{"formula": "BaPd2Al", "sg": "R-3m", "xc": "r2SCAN", "lattice constant a [Å]": 4.381, "lattice constant c [Å]": 17.15}